{"formula": "HfTiSi2O8", "sg": "I-4m2", "xc": "PBEsol", "calculated smallest direct gap [eV]": 2.633}
{"formula": "orthorhombic LaScO3", "case": "ε = +4.5% along [100], all other strain components zero", "xc": "r2SCAN", "energy relative to the unstrained cell [meV/atom]": 20.52, "uniaxial stress, positive in tension [GPa]": 10.61}
{"formula": "monoclinic Al1 Ga1 In2 Sb4", "sg": "Pm", "xc": "optB88-vdW", "volume [Å³/atom]": 33.5}
{"formula": "orthorhombic C5 Ta3 V1 W1", "sg": "Imm2", "xc": "PBEsol", "lattice constant a [Å]": 3.089, "lattice constant b [Å]": 4.372, "lattice constant c [Å]": 15.47, "density [g/cm³]": 13.32, "mean distance to the nearest neighbour [Å]": 2.167}
{"formula": "orthorhombic Mo3 S8 W1", "sg": "Imm2", "case": "biaxial ε_∥ = +0.5%, (010) plane", "xc": "PET-OMat-S+D3(BJ) (machine-learned potential)", "energy relative to the unstrained cell [meV/atom]": 0.783, "mean in-plane stress, positive in tension [GPa]": 1.367}
{"formula": "hexagonal Al6 Ni1 Pt1", "sg": "P-6m2", "xc": "PBE", "volume [Å³/atom]": 15.5}
{"formula": "tetragonal Cd1 Mg2 S4 Zn1", "sg": "I-42m", "case": "biaxial ε_∥ = +2.4%, (001) plane", "xc": "PBE", "static dielectric constant": 8.4}
{"formula": "wurtzite BP", "xc": "rev-vdW-DF2", "bulk modulus [GPa]": 162, "experimental value": "BP (F-43m): bulk modulus = 172 GPa"}
{"formula": "ScSn2", "sg": "Fd-3m", "xc": "PBE", "density of states within about 0.2 eV of the Fermi level [states/eV per atom]": 1.238}
{"formula": "trigonal As1 Bi5 Se3 Te3", "sg": "P3m1", "xc": "SevenNet-0+D3(BJ) (machine-learned potential)", "remark": "without LO-TO splitting", "highest zone-center phonon frequency [cm-1]": 170}
{"formula": "Ca2Mn2O5", "sg": "Pbam", "xc": "LDA", "remark": "not the ground state; doubtful: it includes the strain energy of another functional's geometry", "formation energy [eV/atom]": -2.71}
{"formula": "Pb2ScTaO6", "sg": "Pmm2", "xc": "HSE06", "calculated band gap [eV]": 3.59}